Computed values

Formula  Case  Theory  Remark  Result
rutile TiO2 with 2 Al for Ti and 1 O vacancy in 16 formula units  lowest arrangement found, (110) film at -1% biaxial strain, space group Fmm2  GGA-PBEsol  not checked against measurements; the rutile cell can't hold a distortion that may lower it; for one orientation of the dopants  strain-induced energy change ΔE from the zero-stress state 9.4 meV per formula unit; average in-plane stress (tensile positive) -5.0 GPa
anatase-type TiO2  C2/m phase, (101) film, biaxial strain of -3%  GGA-PBEsol  not checked against measurements  strain-induced energy change ΔE from the zero-stress state 52.3 meV per formula unit; average in-plane stress (tensile positive) -7.8 GPa
Ba-doped SrTiO3 perovskite (3 Ba replacing Sr per 4 f.u.)  lowest arrangement found, (001) film clamped to the lattice of SrVO3, space group P4mm  GGA-PBEsol  not checked against measurements; functionals give different forms of the perovskite cell; for one orientation of the dopants  strain-induced energy change ΔE from the zero-stress state 136.5 meV per formula unit; average in-plane stress (tensile positive) -9.3 GPa; biaxial strain (positive = tensile) -3.91 %
SrTiO3 (perovskite)  (111)-oriented film, in-plane lattice constants fixed to those of SrRuO3, space group C2/c  DFT-LDA  not checked against measurements; its symmetry isn't settled  strain-induced energy change ΔE from the zero-stress state 1.6 meV per formula unit; average in-plane stress (tensile positive) 0.5 GPa; biaxial strain (positive = tensile) 0.28 %